First-principles data

At the ωB97M-V/SMD//B3LYP-D4 level, the first transition state in the aqueous cleavage of the Si-Si bond of SiH2(OH)-Si(SiH3)(GeH3)2 (a cluster model of SiGe) by HF (3 further explicit waters, etchant at 1 mol/L, associative path; at this point: Si-F forms and 2 H transfers) shows a Si(central)–Si(leaving) Wiberg index of 0.91, an IAO charge on the central Si atom of 0.93 e, an IAO partial charge of the leaving silicon atom of -0.14 e and a Wiberg bond order (WBO) of the forming silicon–fluorine bond of 0.30.
According to ωB97M-V/SMD//B3LYP-D4, the first intermediate in the aqueous cleavage of the Si-Si bond of Si(SiH3)F2-SiH3 (a cluster model of silicon) by HF2⁻ with NH4⁺ (3 further explicit waters, etchant at 1 mol/L, its parts already together, associative path; at this point: adduct) has a Si(central)–Si(leaving) Wiberg index of 0.93, an IAO charge on the central Si atom of 1.19 e and an IAO partial charge of the leaving silicon atom of 0.32 e.
According to ωB97M-V/SMD//B3LYP-D4, the first transition state in the aqueous oxidation of the Si-Si bond of Si(SiH3)(OH)2-SiH3 (a cluster model of silicon) by H2O2 (3 further explicit waters, etchant at 1 mol/L, multistep oxidation; at this point: Si-O forms and H transfer) has a Si(central)–Si(leaving) Wiberg index of 0.91, an IAO charge on the central Si atom of 1.08 e, an IAO partial charge of the leaving silicon atom of 0.31 e and a Wiberg bond order (WBO) of the forming silicon–oxygen bond of 0.36.
At the ωB97M-V/SMD//B3LYP-D4 level, the second transition state in the aqueous cleavage of the Si-Si bond of Si(SiH3)F2-SiH3 (a cluster model of silicon) by water (helped by NH3) (3 further explicit waters, etchant at 1 mol/L, associative path; at this point: Si-Si breaks and H transfer) shows a Si(central)–Si(leaving) Wiberg index of 0.17, an IAO charge on the central Si atom of 1.57 e and an IAO partial charge of the leaving silicon atom of -0.26 e.